iron pyrite (FeS$_{2}$), (001) face, film thickness 5.3 Å | PW91 (remark: doubtful) | valence band maximum below the vacuum level 4.9 eV
Bi$_{4}$InSbTe$_{9}$ (Cm), sheet, 1-layer | PBE+D3(BJ) (remark: doubtful) | valence band maximum below the vacuum level 5.2 eV
Al$_{2}$PAs(11$\bar{2}$0) (R3m), film thickness 7.9 Å | HSE06+D3(BJ) | valence band maximum below the vacuum level 6.0 eV
Cs2PtH3F3 (Fmm2), (110) surface, 12.4 Å film | DFT-HSE06 | valence band maximum below the vacuum level 6.3 eV
ZnSiO$_{3}$(100) (C2/m), film thickness 19.9 Å | DFT-PBE | valence band maximum below the vacuum level 6.4 eV
niobium arsenide NbAs (I4$_{1}$md), (110) face, film thickness 8.5 Å | TPSS | valence band maximum below the vacuum level 4.0 eV
cadmium mercury selenide CdHgSe$_{2}$ (P3m1), (11$\bar{2}$0) face, film thickness 4.3 Å | PW91 | valence band maximum below the vacuum level 5.6 eV
hafnium titanium oxide HfTiO$_{4}$ (C2/m), (100) face, film thickness 10.0 Å | PW91 | valence band maximum below the vacuum level 6.1 eV
Y$_{4}$CdAs$_{4}$S(11$\bar{2}$0) (R3m), film thickness 9.0 Å | DFT (LDA) | valence band maximum below the vacuum level 4.7 eV
tantalum vanadium oxide TaVO$_{5}$ (Pmn2$_{1}$), (100) face, film thickness 5.6 Å | DFT-PBE | valence band maximum below the vacuum level 6.4 eV
PbSnO2 (P4/nmm), sheet, 4 layers | rev-vdW-DF2 | valence band maximum below the vacuum level 4.9 eV
Sn$_{4}$S$_{3}$O, sheet | DFT-PBE | valence band maximum below the vacuum level 4.8 eV
Ga$_{2}$AlP$_{2}$As(11$\bar{2}$0) (P3m1), film thickness 5.9 Å | DFT-r2SCAN | valence band maximum below the vacuum level 5.6 eV
strontium lead chloride SrPbCl$_{4}$, (11-20) film, t$_{film}$ ≈ 8 Å, surface ∥ parent {110}_cubic, outermost Pb → Ge | DFT-PBE | valence band maximum below the vacuum level 6.4 eV
indium gallium aluminum nitride InGaAlN$_{3}$ (P3m1), (11$\bar{2}$0) face, film thickness 4.9 Å | DFT-PBEsol | valence band maximum below the vacuum level 5.2 eV
1T-SnSe$_{2}$ (P$\bar{3}$m1), sheet, 3-layer-thick film | PBE+D3(BJ) | valence band maximum below the vacuum level 5.9 eV
rhombohedral Bi$_{2}$Se$_{3}$, sheet, 1-layer | RPBE | valence band maximum below the vacuum level 5.8 eV
tin germanide Sn$_{3}$Ge (P3m1), (11$\bar{2}$0) face, film thickness: 6.8 Å, termination: H | DFT (LDA) | valence band maximum below the vacuum level 5.1 eV
GeSi5 (Imm2), (100) surface, 5.8 Å film, hydrogen-capped | DFT-PBEsol | valence band maximum below the vacuum level 4.8 eV
Sb$_{4}$Se$_{3}$S$_{3}$ (P2/m), sheet, 1-layer | DFT-HSE06 | valence band maximum below the vacuum level 5.9 eV
wurtzite SiGe(11$\bar{2}$0) (P6$_{3}$mc), film thickness: 9.9 Å, termination: H | DFT-r2SCAN | valence band maximum below the vacuum level 4.7 eV
InBP$_{2}$(11$\bar{2}$0) (R3m), film thickness 5.5 Å | RPBE | valence band maximum below the vacuum level 4.1 eV
BiSb$_{3}$Te$_{6}$ (Pm), sheet, 1-layer | LAK | valence band maximum below the vacuum level 5.0 eV
manganese bismuth telluride MnBi$_{2}$Te$_{4}$ (R$\bar{3}$m), sheet, 2-layer-thick film | rev-vdW-DF2 | valence band maximum below the vacuum level 4.8 eV
gallium aluminum nitride Ga$_{2}$AlN$_{3}$ (P3m1), (11$\bar{2}$0) face, film thickness 4.7 Å | DFT (LDA) | valence band maximum below the vacuum level 5.7 eV
HgCdSTe(11$\bar{2}$0) (R3m), film thickness 6.7 Å | DFT-PBEsol | valence band maximum below the vacuum level 5.3 eV
indium gallium antimonide In$_{2}$GaSb$_{3}$ (P3m1), (11$\bar{2}$0) face, film thickness 9.0 Å | DFT-PBEsol | valence band maximum below the vacuum level 4.6 eV
Al5P2As3 (Imm2), (100) surface, 5.9 Å film | HSE06@PBE | valence band maximum below the vacuum level 5.9 eV
zincblende BP(110) (F$\bar{4}$3m), film thickness 8.0 Å | PBE+D3(BJ) | valence band maximum below the vacuum level 5.7 eV
BiSbSeTe2 (R3m), sheet, 3 layers | rSCAN (remark: doubtful) | valence band maximum below the vacuum level 4.9 eV
aluminum nitride AlN, (10$\bar{1}$0) face, film thickness 13.6 Å | r2SCAN+D3(BJ) | valence band maximum below the vacuum level 5.8 eV; vs experiment: AlN (P63mc): ionisation energy = 9.5 eV (air-exposed epitaxial film, unchanged after sputter and anneal, synchrotron ARUPS)
LaCuO2, (11-20) film, about 8 Å thick, with In for the outermost La | DFT-PBE | valence band maximum below the vacuum level 5.0 eV